HfSiO4 (I41/amd), P on Si's site next to interstitial H, charge 0 / r2SCAN (remark: such values missed their lab check, which had only other elements; the frozen core may make Hf's shifts 10 to 20% too large) / initial-state Hf 4f BE shift vs. pristine bulk (one atom, 2.8 Å from defect center): 0.19 eV / initial-state Hf 4f BE shift vs. pristine bulk (one atom, 3.1 Å from defect center): 0.09 eV / initial-state Hf 4f BE shift vs. pristine bulk (one atom, 3.5 Å from defect center): -0.26 eV / initial-state Hf 4f BE shift vs. pristine bulk (one atom, 4.5 Å from defect center): 0.17 eV
ordered Hf₀.₅Zr₀.₅O₂ (Pc), La–H complex (La(Hf)–Hᵢ), polar orthorhombic phase, Hf and Zr in alternate (001) planes, charge -2 / r2SCAN (remark: such values missed their lab check, which had only other elements; the frozen core may make Hf's shifts 10 to 20% too large) / initial-state Hf 4f BE shift vs. pristine bulk (one atom, 2.7 Å from defect center): -0.16 eV